{"formula": "theta-Al2O3", "case": "substitutional N on the O site, charge +2, spin 1/2, on the O site with 3 Al at a mean 1.83 Å, about C1 symmetry", "xc": "r2SCAN on HSE06 geometries", "summed spin population Σρ(Al) [electrons]": 0.01, "summed spin population Σρ(N) [electrons]": 0.70, "summed spin population Σρ(O) [electrons]": 0.29}
{"formula": "w-AlN", "case": "N-on-Al antisite defect, charge -2, spin 1, about Cs symmetry", "xc": "PBEsol on HSE06 geometries", "summed spin population Σρ(Al) [electrons]": 0.17, "summed spin population Σρ(N) [electrons]": 1.83}